Li2TiO3 (lithium metatitanate) [Immm] | r²SCAN | rigidity modulus: 98.5 GPa | Young's modulus E: 238 GPa
SrGaGe [P-6m2] | r²SCAN | rigidity modulus: 33.3 GPa | Young's modulus E: 82 GPa
YPtGa [Pnma] | r²SCAN | rigidity modulus: 33 GPa | Young's modulus E: 92 GPa
ZrNi2Cu [Cmcm] | r²SCAN | rigidity modulus: 57.7 GPa | Young's modulus E: 156 GPa
PaZrAs2 [R-3m], nonmagnetic calculation | r²SCAN | rigidity modulus: 52.9 GPa | Young's modulus E: 139 GPa
GdZn [Pm-3m] | GGA-PBE | rigidity modulus: 27.3 GPa | Young's modulus E: 70 GPa
Cs2RbInCl6 [Fm-3m] | r2SCAN+rVV10 | rigidity modulus: 7 GPa | Young's modulus E: 18 GPa
TlBaSnSbTe5 [Cmc21] | r2SCAN+rVV10 | rigidity modulus: 12.3 GPa | Young's modulus E: 31.9 GPa